Crystal	Symmetry	Theory	Remark	Result
tetragonal VRuSi	I4mm, tetragonal	PET-OMat-S (machine-learned potential)	without LO-TO splitting	top zone-centre optical mode 375 cm-1
monoclinic TaNbCSe₂	C2/m, monoclinic	DFT-LDA	doubtful: it includes the strain energy of another functional's geometry	energy of mixing ΔE_mix (reference states: Nb₂CSe₂ and Ta₂CSe₂, both in space group R3̄m) -2.169 meV/atom
cubic SnHfF₆	Fm3̄m, cubic	DFT (PBEsol)	-	CBM effective mass 0.77 m_0
triclinic ZnGa₂Se₂Te₂	P1, triclinic	PET-MAD-S 1.6+D3(BJ) (machine-learned potential)	-	bulk modulus 40 GPa